In the lab, TiO2 (P42/mnm) shows a cohesive energy of 6.63 eV per atom (rutile). Within RPA, rutile (TiO₂) (r2SCAN-optimized structure) is found to have a cohesive energy of 6.36 eV per atom. Within r²SCAN+rVV10, BaMgF₄ (No. 36) is found to have a cohesive energy of 5.33 eV per atom. In the lab, ScN (Fm-3m) shows a cohesive energy of 6.7 eV per atom (rock-salt). Within DFT-r2SCAN, rock salt ScN is found to have a cohesive energy of 6.59 eV per atom. KSb (P21/c) was studied in DFT-r2SCAN, where its cohesive energy equals 2.28 eV per atom. Co2TiSi (Fm-3m) was studied in DFT-r2SCAN, where its cohesive energy equals 5.37 eV per atom. Na₂ZnSn₂S₆ (No. 43) was studied in r²SCAN+rVV10, where its cohesive energy equals 3.52 eV per atom. Within DFT-r2SCAN, B20 MnSi is found to have a cohesive energy of 4.27 eV per atom. post-perovskite CaIrO₃ was studied in r²SCAN+rVV10, where its cohesive energy equals 5.62 eV per atom. Within DFT-r2SCAN, K₂ReH₉ (No. 189) is found to have a cohesive energy of 2.84 eV per atom. Lu₅In₃ (No. 193) was studied in DFT-r2SCAN, where its cohesive energy equals 4.04 eV per atom. Zn3P2S8 (P-4n2) was studied in DFT-r2SCAN, where its cohesive energy equals 3.24 eV per atom. half-Heusler GdPdBi was studied in r²SCAN+rVV10, where its cohesive energy equals 4.78 eV per atom. C16 Zr₂Ni (No. 140) was studied in DFT-r2SCAN, where its cohesive energy equals 5.65 eV per atom. Within DFT-r2SCAN, Na₃MoO₄Cl (No. 129) is found to have a cohesive energy of 4.60 eV per atom. MAX-phase Ti₂GeC was studied in r²SCAN+rVV10, where its cohesive energy equals 6.32 eV per atom. Within r²SCAN+rVV10, ZnTa2O6 (P42/mnm) is found to have a cohesive energy of 6.77 eV per atom.